Calculated properties

compound; symmetry; case; theory; remark; result
lanthanum oxybromide (001)/iridium(111) interface; -; -; r²SCAN+rVV10; -; film–substrate separation 3.10 Å
hexagonal cadmium sulfide CdS; #186; -; r²SCAN with spin–orbit coupling; -; undoped c-axis Seebeck coefficient at 900 K -739 μV K⁻¹
T-YTaO4; I41/a; W on Ta's site; r²SCAN with HSE06 band edges; -; "trap level Et − Ev (0/+) 4.24 eV; trap depth Ec − Et (0/+) 1.82 eV; trap level Et − Ev (−/0) 4.90 eV; trap depth Ec − Et (−/0) 1.16 eV"
monoclinic thallium silver nickel fluoride TlAg₂NiF₈; #10; -; r²SCAN+U shifted to the HSE06 gap; -; "direct absorption onset at α = 10 μm⁻¹ 0.76 eV; direct optical absorption coefficient α at λ = 589 nm 1.5 per μm"
tetragonal manganese nitride Mn₂N; #136; -; r²SCAN with spin–orbit coupling; -; "orbital contribution to the Mn magnetic moment with spins oriented along the c axis 0.006 μ_B; Mn orbital moment for magnetization along the b axis 0.003 μ_B"
La2Rh3IrAs4; P-4m2; -; r2SCAN; -; "La-site field-gradient asymmetry parameter 0.05; principal EFG component Vzz at the Ir site -15.9 ×10²¹ V/m²; Ir-site field-gradient asymmetry parameter 0.00"
tetragonal Co₃Ir intermetallic; #139; -; r²SCAN with spin–orbit coupling; -; "orbital contribution to the Ir magnetic moment with spins oriented along the c axis 0.141 μ_B; local orbital moment on Ir for spin quantisation along the a axis 0.146 μ_B"
trigonal Ba1 O6 Sb2; #162; Mo-for-Sb substitution; r²SCAN with HSE06 band edges; -; "trap level Et − Ev (−/0) 4.59 eV; trap depth Ec − Et (−/0) 0.23 eV"
triclinic Cu1 N2 O6; #2; -; r²SCAN+rVV10; -; S_vib(50 K) 11.7 J/(mol K)
GaV3O8; Cm; -; GW (G0W0 from r²SCAN); -; theoretical band gap 0.74 eV
monoclinic In2 Mo1 O10 Te2; #14; Pr-for-In substitution, 4e position (0.03, 0.21, 0.19), grown under conditions most conducive to this defect; r²SCAN+rVV10 with HSE06 band edges; -; energy of defect formation with the Fermi level at the gap centre 0.68 eV
monoclinic As2 Se2 Te1; #12; -; r²SCAN with spin–orbit coupling; The undoped crystal's own electrons and holes change the coefficient by 10 μV/K or more up to 10¹⁸ per cm³ at 600 K and up to 10¹⁹ at 900 K, and the second set's often at heavier doping and lower temperature too. Those values, of which some even have their sign reversed, hang on the gap, and on giving electrons and holes the same relaxation time. r2SCAN usually makes a gap too narrow. HSE06 gives these bands a gap of 0.91 eV; intrinsic conductivity per unit relaxation time (σ/τ) at T = 300 K 7.1e-06 ×10¹⁸ per Ω m s